Calculated properties

reaction CHCHCCHO* + O* → CHCHCCO* + OH* on the Ru(10-15) surface by rev-vdW-DF2 (remark: not checked against measurements) → reaction energy relative to isolated adsorbed species, without coadsorbate interactions 0.30 eV
H-covered GaN(0001), with one Si atom in the nearest like top site that isn't bonded to the site, reaction H* + H* → H2(g) (recombinative desorption) at two neighbouring top atoms (Ga-H and Ga-H), H on 3 of every 4 surface atoms, 1.05 nm² slab cell by HSE06-D3(BJ)//r2SCAN+rVV10 (remark: not checked against measurements; its electronic state is in doubt) → ΔE_rxn (separated products) 2.39 eV, energy required to desorb the gaseous product 0.30 eV